Simulation summary

r²SCAN run on Ti8C5 (R-3m) finished: density of states within about 0.4 eV of the Fermi level = 0.457 states/eV per atom
r2SCAN+SOC run on trigonal LaYPd5Zn5 (P3m1) finished: density of states within about 0.4 eV of the Fermi level = 0.394 states/eV per atom
r²SCAN run on tetragonal TaNbS8 (P422), substitutional Se on the S site (SeS), Se doping level: 6.25% finished: density of states within about 0.4 eV of the Fermi level = 0.219 states/eV per atom
r²SCAN run on orthorhombic Al4NAs2Sb (Pmm2) finished: density of states within about 0.4 eV of the Fermi level = 0.058 states/eV per atom
PBE run on rhombohedral KCu4As2 (R-3m), substitutional Si on the As site (SiAs), 1 in every 8 substituted finished: density of states within about 0.4 eV of the Fermi level = 0.302 states/eV per atom
PBE run on orthorhombic YAlSi (Cmcm), neutral antisite Al on the Y sublattice (AlY), supercell size: 36 atoms finished: density of states within about 0.4 eV of the Fermi level = 0.350 states/eV per atom
LDA run on orthorhombic HfNbO4 (Pmmn) (remark: doubtful) finished: density of states within about 0.4 eV of the Fermi level = 0.510 states/eV per atom
LDA run on tetragonal Y2CoGa8 (P4/mmm), substitutional In on the Ga site (InGa) (site 3 of 3), In doping level: 12.5% finished: density of states within about 0.4 eV of the Fermi level = 0.340 states/eV per atom